Simulation summary

| Formula | Symmetry | Method | Bulk modulus [GPa] | measured |
|---|---|---|---|---|
| Ni5Y2B4 | C2/m, no. 12 | r²SCAN | 168 | - |
| WSn3Zn4P16O48 | P1, no. 1 | r²SCAN | 36 | - |
| Sn6NiBa2 | Amm2, no. 38 | r²SCAN | 44 | - |
| HfZr4N5 | R-3m | GGA-PBEsol | 269 | - |
| A15 Mo3Os | Pm-3n | r²SCAN | 305 | - |
| InEr3S6 | Pnnm, no. 58 | r²SCAN | 89 | - |
| Zn15Nd2Ge2 | R-3m, no. 166 | r²SCAN | 88 | - |
| TiNbB2 | Amm2 | r²SCAN | 244 | - |
| AlSr2O3Br | P4/nmm, no. 129 | r²SCAN | 43 | - |
| PbCuSm | P6_3mc, no. 186 | r²SCAN | 75 | - |
| Mo2Co21B6 | Fm-3m | r²SCAN | 244 | - |
| LaBaTe4 | Pmma, no. 51 | r²SCAN | 41 | - |
| Nb6IrGa | Pm-3 | r²SCAN | 203 | - |
| TiLa3O | Pm-3m, no. 221 | r2SCAN+rVV10 | 62 | - |
| GaZr3N | Cmcm, no. 63 | r2SCAN+rVV10 | 157 | - |
| enargite-type Cu3PS4 | - | r2SCAN+rVV10 | 92 | - |
| GaFe4Mn | P3m1, no. 156 | r²SCAN | 134 | - |
| CuLaSrS3 | Pnma, no. 62 | r²SCAN | 68 | - |
| CaTiO3 | R-3 | r2SCAN+rVV10 | 154 | CaTiO3 (Pnma): bulk modulus = 179 GPa |
| Al5O3N3 | Pmm2, no. 25 | r²SCAN | 134 | - |
| InSr3O | Pm-3m, no. 221 | r2SCAN+rVV10 | 44 | - |
| GdZnGa | P63/mmc | r²SCAN | 77 | - |
| In3Sr5 | I4/mcm, no. 140 | r²SCAN | 24 | - |
| Zn4CdSe4S | Imm2, no. 44 | r²SCAN | 64 | - |
| Ta8Lu7SbO32 | C2, no. 5 | r²SCAN | 141 | - |
| SrAlSi | P-6m2 | r2SCAN+rVV10 | 57 | - |
| SrPdCd4 | Pmma | r²SCAN | 52 | - |
| Cu2HgGeTe2S2 | C2 | r2SCAN+rVV10 | 65 | - |
| Ga2Y | P6/mmm, no. 191 | GGA-PBEsol | 82 | - |
| Y4CdS2 | Cmcm | r²SCAN | 74 | - |
| AlCoFe4B2 | I4/mcm, no. 140 | r²SCAN | 172 | - |
| Zn8Ag3Sc | P3m1, no. 156 | LDA | 116 | - |